{"compound": "NbPd₂", "space_group": "Immm, no. 71", "method": "DFT (LDA)", "remark": "without LO-TO splitting", "highest Γ-point phonon frequency [1/cm]": 207}
{"compound": "Fe₃CoNi₂", "space_group": "P4/mmm, no. 123", "method": "PBEsol+DMFT", "largest lasting magnetic moment of any d shell in the paramagnetic regime [Bohr magnetons]": 2.089, "maximum short-time (τ = 0) d-shell moment [Bohr magnetons]": 2.508}
{"compound": "TiNbNi", "space_group": "Ima2, no. 46", "method": "vdW-DF3-opt2", "electronic density of states near the Fermi level (within about 0.2 eV) [states/eV per atom]": 1.065}
{"compound": "AgTlGeCl₆", "space_group": "P312, no. 149", "method": "AM05", "enthalpy of formation [eV/atom]": -0.72}
{"compound": "cubic double perovskite Ba₂ScTaO₆", "method": "DFT-r2SCAN", "remark": "without LO-TO splitting", "highest Γ-point phonon frequency [1/cm]": 813}
{"compound": "ordered W₀.₅Mo₀.₅Ru₃", "space_group": "P6̄m2, no. 187", "method": "PET-MAD-S 1.6 (machine-learned potential)", "enthalpy of formation [eV/atom]": -0.09}
{"compound": "ordered In₀.₅Al₀.₂₅Ga₀.₂₅P₀.₅Sb₀.₅", "space_group": "Pm, no. 6", "method": "PET-OMat-S (machine-learned potential)", "aggregate compressional wave velocity VP [km s⁻¹]": 4.338, "transverse acoustic velocity vT in polycrystalline form [km s⁻¹]": 2.427, "Debye temperature ΘD from the average sound velocity [K]": 264.9}
{"compound": "Ag2AlGaS2Te2", "space_group": "P1", "method": "DFT-PBEsol", "enthalpy of formation [eV/atom]": -0.43}
{"compound": "Ti4AlC2S", "space_group": "P-6m2", "method": "PBEsol+DMFT", "theoretical energy gap [eV]": 0.00}
{"compound": "KNaCdTe2", "space_group": "I-4m2", "system": "on the lattice of KNaHgTe2", "method": "HSE12", "theoretical energy gap [eV]": 1.99}
{"compound": "Fe₂Ni", "space_group": "Fd3̄m, no. 227", "method": "DFT-r2SCAN", "remark": "doubtful", "enthalpy of formation [eV/atom]": 0.23}
{"compound": "CaO", "method": "B3LYP", "theoretical energy gap [eV]": 5.65, "measured": "band gap = 6.9 eV (direct, from optical data)"}